DFT results

| compound | symmetry | method | remark | magnetic moment [μB per atom] | measured |
|---|---|---|---|---|---|
| O | C2/m, no. 12 | r2SCAN+D4 | - | 0.00 | - |
| HfTiSi | I4/mmm, no. 139 | PBE | - | 0.02 | - |
| CaZrF6 | P21/m | r2SCAN+rVV10 | - | 0.00 | - |
| FeGe2AsO8 | Immm, no. 71 | r2SCAN+U | - | 0.00 | - |
| gadolinium orthoferrite (GdFeO3) | - | PBE | - | 0.00 | saturation moment per atom = 0.0098 μB (orthoferrite, in a saturating field, weak ferromagnetic moment of canted antiferromagnet) |
| Ra2LaPaO6 | P21/c | r²SCAN | - | 0.00 | - |
| RbCdAuS2 | Pcca, no. 54 | r2SCAN+rVV10 | - | 0.00 | - |
| NaMnFeO3 | P3m1, no. 156 | r2SCAN+U | - | 0.00 | - |
| Cu2O | Pn-3m | r²SCAN | - | 0.00 | - |
| MgAuIn | R-3m, no. 166 | r²SCAN | - | 0.00 | - |
| ThIn | P4/mmm | r²SCAN | - | 0.00 | - |
| Na2BeSnS4 | I-42m | r2SCAN+rVV10 | - | 0.00 | - |
| Cr7WO12 | R-3, no. 148 | r2SCAN+U | - | 0.00 | - |
| RbZnSb | P213 | r²SCAN | - | 0.00 | - |
| Ac2Ti3Si2O13 | Cm | r²SCAN | - | 0.00 | - |
| Ba2Mn2SnAs4 | P-4m2 | r²SCAN | - | 0.00 | - |
| RbLa(O2)2 | I-42d, no. 122 | HSE06 | - | 0.00 | - |
| Pb2SbTe2 | R-3m, no. 166 | r2SCAN+rVV10 | - | 0.00 | - |
| Tl3F7 | C2/c, no. 15 | r2SCAN+rVV10 | - | 0.00 | - |
| Pr3SbTe3 | R3c, no. 161 | PBE | 4f moments left out | 0.00 | - |
| PdF3 | P-31c | r²SCAN | - | 0.00 | PdF3 (LiSbF6 type, R-3): saturation moment per atom = 0.225 μB (4.2 K, magnetization vs 1/H) |
| LiTlCl2 | I4/mcm, no. 140 | r2SCANh | - | 0.00 | - |
| Na6AuBi2 | P6_3/mcm, no. 193 | r²SCAN | - | 0.00 | - |
| BiHgOS | C2/m, no. 12 | r2SCAN+rVV10 | - | 0.00 | - |